monoclinic ordered Na0.5Li2.5BN2 (P2/c) was studied in DFT-r2SCAN, where its E_form equals -0.9 eV per atom. Within DFT-PBE, monoclinic Y2Mo3Si4 (P2_1/c) is found to have an E_form of -0.7 eV per atom. tetragonal KFeBr4 (I-4) was studied in r2SCAN+U, where its E_form equals -1.1 eV per atom. Within DFT-r2SCAN, Sr2Rh3Pb2 (R-3m) is found to have an E_form of -0.1 eV per atom. Within r2SCAN+rVV10, hexagonal ZnBr2 (P6_3mc) is found to have an E_form of -1.0 eV per atom. Experiment gives ZnBr2 (I41/acd) a formation enthalpy of -328.7 kJ/mol (298 K). Within DFT-PBE, tetragonal CsLaTiO4 (P4/nmm) is found to have an E_form of -2.9 eV per atom. cubic ordered CaMg0.5Zn1.5 (P4_132) was studied in DFT-r2SCAN, where its E_form equals -0.2 eV per atom. Within r2SCAN+rVV10, Ba2CuTeO6 (C2/m) is found to have an E_form of -2.1 eV per atom.